First-principles data

Task: estimate the HSE06 at r²SCAN's lattice result for the B_{C}–B_{Si} complex in 3C-SiC (3C polytype, charge -1, C3v symmetry).
Answer: average interatomic distance between the defect's B nearest to C and its 3 neighbouring C atoms 1.696 Å and average interatomic distance between the defect's B nearest to Si and its 3 neighbouring Si atoms 1.934 Å